Simulation summary

Calculations on Mg2GeS4 in Pnma, no. 62 with r2SCAN+rVV10 yield a maximum directional lattice thermal conductivity at 300 K from the Boltzmann transport equation with r2SCAN of 6.27 W/m·K.
Calculations on TiHf2Te2 in I4/mmm, no. 139 with optB86b-vdW (remark: the magnetic order is undecided) yield a net magnetization of 0.00 μ_B/atom.
With DFT-r2SCAN, we obtain for the GaCo6Mn5 (10-12) surface in P-3m1, no. 164 a surface energy σ of 2.21 J m-2.
Calculations on HfIn2S3 in P2_1/m, no. 11 with DFT-HSE06 yield a theoretical bandgap of 0.39 eV.
Calculations on Zr2S3 in C2/m, no. 12 with DFT-r2SCAN yield an E_f of -1.87 eV/atom.
With derived from AMSET without the carriers' screening of phonons (r2SCAN's bands fitted to HSE06's, with spin-orbit coupling), and from the phonons' Boltzmann equation (r2SCAN+rVV10), we obtain for BiAl2P in I-42d, no. 122 a p-type zT_max at 600 K with κ_lat extrapolated from 300 K of 0.133.
With DFT-HSE06, we obtain for SnZn2SiN4 in Pmn2_1, no. 31 a theoretical min. direct gap of 2.59 eV, a theoretical band-gap energy (incl. SOC) of 2.59 eV, a crystal density of 5.90 g/cc and an energy above the lowest-energy combination of other phases of 34 meV/atom.
Calculations on In4CdSb4Se in R3m, no. 160 with Boltzmann equation in r2SCAN yield a proportion of κ_L due to wave-like phonon tunnelling at 300 K (Boltzmann equation, r2SCAN) of 1.57 % and an average relative linewidth ⟨Γ/ω⟩ at 300 K from the r2SCAN phonon Boltzmann equation of 1.66 %.
With r2SCAN+rVV10, we obtain for LaTe2 in Pma2 a width of the photon-energy interval showing hyperbolic behaviour of 0.00 eV, a metric chroma (C*) of 5, a CIE 1976 lightness (L*) of 63.2, an a* of 4, a yellowness (b*) of -3 and a solar absorption efficiency of a flat surface of 56 %.
With DFT-r2SCAN, we obtain for Ir8Ta in I4/mmm, no. 139 a theoretical bandgap of 0.00 eV.
With r2SCAN+rVV10, we obtain for double perovskite InBa2SbO6 a bulk modulus K of 155 GPa.
With DFT-r2SCAN, we obtain for Ga2TeS2 in I4_1md, no. 109 a crystal density of 4.21 g/cc, an energy above the lowest-energy combination of other phases of -21 meV/atom and a cohesive energy of the solid of 3.45 eV/atom.
With HSE06 with spin-orbit coupling where it matters, over all directions, we obtain for Zn2PN3 in Cmc21 a CBM effective mass of 0.35 m_e.
Calculations on Ba3La4O9 in R3 with r2SCAN0 yield a static ε_r of 26.2.
Calculations on InI2 in Pnna, no. 52 with HSEsol yield a net magnetization of 0.00 μ_B/atom.
With r2SCAN+rVV10, we obtain for SbTeSe4 in P-1, no. 2 an E_f of 0.01 eV/atom.